Calculated properties

r²SCAN+rVV10 gives GaTlTe2 (space group I4/mcm, No. 140) a net magnetic moment μ of 0.00 μB per atom.
r²SCAN gives W6HfO12 (space group R-3, No. 148) a net magnetic moment μ of 0.00 μB per atom.
r²SCAN predicts that CdAg2SiO4 (space group Pc, No. 7) has a net magnetic moment μ of 0.00 μB per atom.
r²SCAN gives Nb3Y6C8 (space group P-31m, No. 162) a net magnetic moment μ of 0.05 μB per atom.
r²SCAN predicts that Ti3CrC4 (space group P63/mmc) has a net magnetic moment μ of 0.00 μB per atom.
r²SCAN+rVV10 predicts that MgBaSbCl (space group R-3m, No. 166) has a net magnetic moment μ of 0.00 μB per atom.
r²SCAN predicts that orthorhombic perovskite ZrSrO3 (space group Pnma, No. 62) has a net magnetic moment μ of 0.00 μB per atom.
r²SCAN predicts that Hf15Sc6C19 (space group P-3, No. 147) (remark: the magnetic order is undecided) has a net magnetic moment μ of 0.05 μB per atom.
HSE06 predicts that KTiO2(OH)·H2O (space group P1) has a net magnetic moment μ of 0.00 μB per atom.
r²SCAN gives Sc2NiGe6 (space group Cmce) a net magnetic moment μ of 0.00 μB per atom.
HSE06 predicts that YBa2Na2B3N6 (space group Fmmm, No. 69) has a net magnetic moment μ of 0.00 μB per atom.
r²SCAN gives ScGe5Nb18S36 (space group P321, No. 150) a net magnetic moment μ of 0.00 μB per atom.
r²SCAN+rVV10 gives SnClF2 (space group Cm, No. 8) a net magnetic moment μ of 0.00 μB per atom.
r²SCAN predicts that RuO4 (space group C2/c) has a net magnetic moment μ of 0.00 μB per atom.
r²SCAN predicts that Ir18CuO40 (space group Pmm2, No. 25) (remark: the magnetic order is undecided) has a net magnetic moment μ of 0.03 μB per atom.
r²SCAN+rVV10 predicts that KCa2La5Eu4 (space group P-3m1) has a net magnetic moment μ of 2.70 μB per atom.
r²SCAN gives ThSrO3 (space group R3c, No. 161) a net magnetic moment μ of 0.00 μB per atom.
HSEsol gives Sc23SbTe12S24 (space group Pmm2, No. 25) a net magnetic moment μ of 0.00 μB per atom.
r²SCAN+rVV10 gives AsO2 (space group Pna21, No. 33) a net magnetic moment μ of 0.00 μB per atom.
r²SCAN predicts that Zn2AsI (space group I-42d, No. 122) has a net magnetic moment μ of 0.00 μB per atom.
r²SCAN+rVV10 gives CuTlS (space group Pnma, No. 62) a net magnetic moment μ of 0.00 μB per atom.
r²SCAN predicts that FeRu2Bi (space group Fm-3m) has a net magnetic moment μ of 1.20 μB per atom.
r²SCAN predicts that Ru5WSc4 (space group P4/m, No. 83) has a net magnetic moment μ of 0.00 μB per atom.
r²SCAN predicts that Pd5Sb (space group Cmmm, No. 65) has a net magnetic moment μ of 0.00 μB per atom.